Simulation summary

ordered W0.25Mo0.75S2 (Pmm2, No. 25), (010) in-plane biaxial strain of +3% by LDA => hole mass (harmonic mean over directions) 0.641 m_e
CaCl2-type CaBr2 (Pnnm, No. 58), -1% uniaxial strain parallel to [010] by PBEsol (remark: doubtful) => hole mass (harmonic mean over directions) 0.857 m_e
AlAs (aluminum arsenide), (001) in-plane biaxial strain of -1% by PBEsol => hole mass (harmonic mean over directions) 0.221 m_e, energy relative to the unstrained cell 1.568 meV/atom, mean in-plane stress, positive in tension -1.084 GPa
TiO2 (titanium oxide) (P6_422, No. 181), (0001) in-plane biaxial strain of -1% by PBEsol (remark: doubtful) => hole mass (harmonic mean over directions) 1.659 m_e [measured: unstrained TiO2 (anatase, I41/amd): hole mass 0.8 m_e (298 K)]
SnPbSSe (Pm) by TPSS (remark: doubtful: the k-points may have missed a band edge, or a crossing of bands) => hole mass (harmonic mean over directions) 0.379 m_e
YScAl2N4 (yttrium scandium aluminum nitride) (P4/mmm, No. 123) by WC => hole mass (harmonic mean over directions) 0.274 m_e
Hf2 O8 Si1 Sn1 (Cmm2, No. 35), (010) in-plane biaxial strain of +1.5% by PW91 => hole mass (harmonic mean over directions) 2.048 m_e
BaSnS2 (P21/c), +3% biaxial strain in the (010) plane, other dimensions held by LDA => hole mass (harmonic mean over directions) 0.509 m_e, mean in-plane stress, positive in tension 2.659 GPa
Hf1 N8 Si5 (Pm, No. 6) by PBEsol => hole mass (harmonic mean over directions) 1.184 m_e
SnZnO2 (tin zinc oxide) (P4mm, No. 99) by GLLB-SC (remark: doubtful) => hole mass (harmonic mean over directions) 0.913 m_e
ordered Hf0.5Zr0.5O2 (P-4m2, No. 115) by GLLB-SC (remark: doubtful) => hole mass (harmonic mean over directions) 2.323 m_e
Hf1 O7 Si1 Y2 (Cm, No. 8) by r2SCAN+rVV10 (remark: doubtful) => hole mass (harmonic mean over directions) 4.436 m_e
Al5 B1 N6 (P3m1, No. 156), at 5 GPa by r2SCAN+rVV10 => hole mass (harmonic mean over directions) 0.832 m_e
HgBr (mercury bromide) (I4/mmm, No. 139), shear strain of +3.38% between the [110] and [001] directions by LDA => hole mass (harmonic mean over directions) 0.675 m_e
ordered In0.5Ga0.5S (Pmn2_1, No. 31) by rSCAN => hole mass (harmonic mean over directions) 0.466 m_e
W2MoO9 (tungsten molybdenum oxide) (Cmmm, No. 65), at 2.5 GPa by PBE (remark: doubtful: the gap is so narrow that the bands may be inverted) => hole mass (harmonic mean over directions) 1.883 m_e